MnRh₂O₄ (Pnma), (001) facet / r2SCAN+U / surface formation energy 1.36 J/m2
Sc₂Ta₂C₃N (I4/mmm) / r2SCAN / formation energy per atom -1.11 eV atom⁻¹